Simulation summary

We ran r2SCAN+rVV10 on the reaction GaCl3 → Ga* + Cl* + Cl* + Cl* (in which further bonds part too) on bare Mo(110) (1.12 nm² cell) (remark: not checked against measurements; other bonds change too) and found that its reaction energy to the adsorbed products relative to the separated reactants (annealed surface) is -5.30 eV.
When the In–vacancy complex (In_Si–V_Si) in c-Si (in its lowest form at each charge) is calculated with HSE06 (remark: the spin is unsure), the (-1/0) acceptor level above the valence band is 0.59 eV, the pressure coefficient of ε(0/-1) − E_V is 1 meV/GPa and the pressure derivative of the (0/-1) level depth below the conduction-band minimum is -19 meV/GPa.
We ran r2SCAN on PBEsol geometries on Cr substituting for Ru at the basal ⟨a⟩ edge dislocation in hexagonal Ru (P6₃/mmc, No. 194) (Burgers vector 1/3⟨11-20⟩, line along ⟨1-100⟩, glide plane (0001), one defect per 9.3 Å of line) (remark: this method missed its lab check in other metals) and found that its defect–dislocation interaction energy, with attraction counted as positive is 0.38 eV.
We ran r2SCAN on r2SCAN+rVV10 geometries on an unsupported 8-cation-layer HfO₂ (100) slab cleaved from the tetragonal P42/nmc phase (indexed on a 3.6 × 3.6 × 5.2 Å cell, with 1 HF taken up on each face per 37 Å² cell) (remark: not checked against measurements) and found that its parent bulk phase energy with the monoclinic (P21/c) bulk set to zero is 147.5 meV per cation.
We ran HSE06 on r2SCAN geometries on La_i in CDO (SiCOH), CH3/Si = 2/3 (mean over cells' lowest sites) (remark: not checked against measurements; the glass is a bond-switching model) and found that its (+1/+2) double donor level above the valence band is 2.36 eV and its (0/+1) donor level above the valence band is 5.75 eV.
When wurtzite AlN with 16.7% Ca and 16.7% Si on the cation sublattice (stress-free, one quasi-random Al32Ca8Si8N48 cell) is calculated with HSE06, the stiffened longitudinal acoustic velocity along c is 9.49 km/s.
When the Mg interstitial (Mgᵢ) in alpha-Ge is calculated with DD-RSH-CAM, the minimum Mg–Ge interatomic distance in charge state +2 is 2.59 Å.
When the conversion of aqueous [Ni(H₂O)₆]²⁺ to [Ni(HO₂)(H₂O)₅]⁺ by uptake of HO₂⁻ and loss of H₂O (ligand, in any protonation state: peroxide) is calculated with r2SCAN-D4/SMD//B3LYP-D4 with no outer waters (remark: the same calculation in ωB97M-V/SMD missed its lab check; the method's mean absolute error on like measurements is 8.8 log units), the log10 of the stability constant at 25 °C is 13.2.
When the reaction Pt(MeCp)(CH2)(CH3)2* → Pt(MeCp)(CH3)2* + CH2* on Pt(111) is calculated with harmonic transition-state theory on r2SCAN+rVV10//rev-vdW-DF2 (remark: the same calculation in rev-vdW-DF2 missed its lab check on barriers), the log10(k_f/s⁻¹) at 200 °C is 10.8, the log10(k_f/s⁻¹) at 300 °C is 11.2, the log10(k_f/s⁻¹) at 400 °C is 11.4 and the log10 of the reverse rate coefficient in s⁻¹ per surface site at 300 °C, for unit coverages of the reacting species is 5.5.
We ran HSE06-D3(BJ)//r2SCAN+rVV10 with a ωB97M-V cluster correction on the etch step (*O)2Si(CH3)2 + HF(g) + H2O(g) → (*O)2SiF(CH3) + CH4(g) + H2O(g) (HF replacing CH3, with H2O as the proton's relay) on amorphous SiO₂ functionalized with Si-CH₃ at 4.1 groups per nm² (at the Si that starts bonded to O at 1.64, O at 1.65, C at 1.84 and C at 1.85 Å, whose 1.85 Å bond breaks, 1.45 nm² cell) (remark: not checked against measurements; may include the release of crowding strain; one patch of a glass that a learned potential made; one site of one small amorphous model) and found that its reaction energy from separated reactants to separated products is -1.58 eV and its final-state energy relative to the separated reactants (products still adsorbed) is -2.06 eV.
When Hf(NEtMe)4 adsorbed on Si0.5Ge0.5(100)-(2×1), with one H on each dimer atom (coverage 0.41 per nm², intact) is calculated with r2SCAN+rVV10 (remark: one random arrangement of the alloy), the adsorbate net charge from Bader analysis is -0.01 e and the vacuum level shift upon adsorption is -0.13 eV.
When polar orthorhombic (Pca21) Hf₀.₅Zr₀.₅O₂ with Eu on 6.25% of the cation sites and compensating vacancies on 1.56% of the O sites (stress-free, one quasi-random Hf15Zr15Eu2O63 cell) is calculated with r2SCAN+rVV10, the average Z*_Born(Eu) is 4.07 e, the average Z*_Born(Hf) is 5.22 e, the average Z*_Born(Zr) is 5.29 e and the average Z*_Born(O) is -2.63 e.